Computed values

Q: What does r2SCAN on HSE06 geometries give for a Mo interstitial defect (Mo(i)) in monoclinic HfO2 (charge -1, spin 1/2, about C1 symmetry, nucleus: Hf with 7 O at 2.03 to 2.26 Å, 3.59 Å from the atom with the most spin) (remark: hardly checked against measurements for such a metal; the isotropic part lacks core polarization)?
A: The ¹⁷⁷Hf isotropic hyperfine parameter a_iso is 7.03 MHz and the ¹⁷⁷Hf anisotropic hyperfine parameter b (A∥ = a + 2b) is 0.58 MHz.